First-principles data

| Formula | Case | Functional | Remark | Result |
|---|---|---|---|---|
| Ti(NMe2)4 adsorbed on bare β-Ga2O3(010) | molecularly adsorbed at 0.73 per nm² | r2SCAN+rVV10 | partly dissociated, with a bond stretched by over 18%; the surface is metastable, as it has a lower form; a bond of the surface opens | shortest bond from adsorbate Ti to surface O 2.03 Å; shortest bond from adsorbate N to surface Ga 1.88 Å; largest change in Ti-N bond length on adsorption 0.454 Å; largest change in C-N bond length on adsorption 0.046 Å |
| Ti(NMe2)4 adsorbed on Mo(110), with half a layer of O in threefold hollows (2×1) | molecularly adsorbed at 0.89 per nm² | vdW-DF2 | at best metastable, as a reacted form is lower in r2SCAN+rVV10 | shortest bond from adsorbate Ti to surface O 2.04 Å |
| TiI4 adsorbed on Ru(0001), with a quarter layer of O in hcp hollows (2×2) | coverage 0.99 per nm², intact | rev-vdW-DF2 | partly dissociated, with a bond stretched by over 18%; at best metastable, as a reacted form is lower in r2SCAN+rVV10; a bond of the surface opens | shortest bond from adsorbate Ti to surface O 1.79 Å |